- orthorhombic Nb-Ni-Ru-Pt compound NbNiRuPt in Pmmm: r²SCAN maximum ρλ over the transport axes 22.3 ×10⁻¹⁶ Ω m², current spin polarization -27 %
- BaIn2UBr8 in P2/m: r2SCAN+U on-site magnetic moment m_U 1.97 Bohr magnetons
- monoclinic CuSe<sub>3</sub>O<sub>9</sub> in Cc: r2SCAN shifted to the HSE06 gap lowest photon energy with direct absorption coefficient α<sub>dir</sub> ≥ 1 μm⁻¹ 3.93 eV, calculated optical absorption onset relative to E<sub>g</sub> 0.14 eV, lowest photon energy with direct absorption coefficient α<sub>dir</sub> ≥ 10 μm⁻¹ 4.98 eV, direct absorption coefficient at 589 nm 0.00 per μm, ideal PCE at 0.5 μm absorber thickness (direct transitions only) 0.1 %
- orthorhombic Nb-V-Al compound Nb<sub>6</sub>VAl in Cmmm: r²SCAN mean V spin magnetic moment including the spin polarization it induces 1.32 Bohr magnetons
- Ge2As2Se5 in P-3m1: r2SCAN+rVV10 shifted to the HSE06 gap calculated optical absorption onset relative to E<sub>g</sub> 0.01 eV, lowest photon energy with direct absorption coefficient α<sub>dir</sub> ≥ 10 μm⁻¹ 0.87 eV, direct absorption coefficient at 589 nm 100 per μm, ideal PCE at 0.5 μm absorber thickness (direct transitions only) 24.4 %
- Na2ScPuS4 in P2/m: r2SCAN shifted to the HSE06 gap long-wavelength limit of the optical refractive index n<sub>∞</sub> 2.31, ε<sub>∞</sub> 5.34, index of refraction n for 589 nm light 2.51, Δn (long-wavelength limit) 0.266, birefringence value (Δn) at λ = 589 nm 0.411, lowest photon energy with direct absorption coefficient α<sub>dir</sub> ≥ 1 μm⁻¹ 2.28 eV
- Ba2Ag3BiSb4 in P-4m2: r2SCAN+rVV10 orbital-resolved DOS at E<sub>F</sub> for Ba 5d (eV⁻¹ per Ba atom) 0.11, orbital-resolved DOS at E<sub>F</sub> for Ag 4d (eV⁻¹ per Ag atom) 0.039, orbital-resolved DOS at E<sub>F</sub> for Bi 6s (eV⁻¹ per Bi atom) 0.008, orbital-resolved DOS at E<sub>F</sub> for Bi 6p (eV⁻¹ per Bi atom) 0.24, orbital-resolved DOS at E<sub>F</sub> for Sb 5s (eV⁻¹ per Sb atom) 0.031, orbital-resolved DOS at E<sub>F</sub> for Sb 5p (eV⁻¹ per Sb atom) 0.26
- La2Au5Al5 in Pmmm: r²SCAN maximum ρλ over the transport axes 17.7 ×10⁻¹⁶ Ω m²
- monoclinic rubidium iridium fluoride Rb<sub>3</sub>IrF<sub>7</sub> in Cm: HSE calculated band gap 2.26 eV
- cubic Li-Ca-Mg-Ga compound LiCaMgGa in F-43m: r²SCAN formation energy per atom -0.31 eV per atom
- Ti2Pt3Zn2 in R-3m: r²SCAN perceptual lightness L* 74, CIELAB red-green coordinate a* 4, b* coordinate in CIELAB colour space 0.00, chroma in the CIE L*a*b* colour space 4
- K2MnNb6Cl18 in R-3: r2SCAN+U shifted to the HSE06 gap long-wavelength limit of the optical refractive index n<sub>∞</sub> 2.52, ε<sub>∞</sub> 6.35, index of refraction n for 589 nm light 2.00, Δn (long-wavelength limit) 0.009, birefringence value (Δn) at λ = 589 nm 0.131, lowest photon energy with direct absorption coefficient α<sub>dir</sub> ≥ 1 μm⁻¹ 1.57 eV